First-principles data

At the PBEsol ΔSCF on r²SCAN+rVV10 geometries level, a Cl atom (bonded to Hf of the surface) of reacted WCl6 (split into Cl5W (on Hf and O) and Cl (on Hf)) on hydroxylated monoclinic HfO2(-111), with 2.3 terminal OH and 2.3 bridging OH per nm² (coverage 0.76 per nm²) (remark: not checked against measurements; other products may be lower) shows a core-level Cl 2p3/2 binding-energy shift (relative to Cl bonded to W in gaseous WCl6) of -2.87 eV.